First-principles data

## hexagonal Hf3MoW2N6 [#189]
PBE results
remark: doubtful: it includes the strain energy of another functional's geometry
mixing enthalpy with respect to P-6m2 HfWN2 and P-6m2 HfMoN2: -0.520 meV atom⁻¹